Compound; Case; Theory; Remark; Result
vitreous Ga2O3; reaction Ga-O + H2S → Ga-SH + H-O of one molecule with one Ga-O bond, in the reactant complex for cleavage of one typical Ga–O bond (length 1.85 Å, Ga–O–Ga angle 126°, Ga center bound to 5 O, departing O to 2 Ga); r2SCAN+rVV10; "a learned potential made the glass; other bonds change too"; "Bader charge of the attacked Ga 1.94 e; Bader charge of the leaving O -1.25 e; Bader charge of the molecule's S -0.10 e; Bader charge of the transferred H 0.10 e"
vitreous InGaZnO4; reaction Ga-O + HBr → Ga-Br + H-O of one molecule with one Ga-O bond, at one 1.89 Å bond picked as typical, with the attacked Ga bonded to 5 O, and the leaving O to 2 Ga, 1 Zn and 1 In at angles of 97°, 99° and 136° to the bond, before the molecule comes; r2SCAN+rVV10; a learned potential made the glass; "Bader charge of the attacked Ga 1.92 e; Bader charge of the leaving O -1.32 e"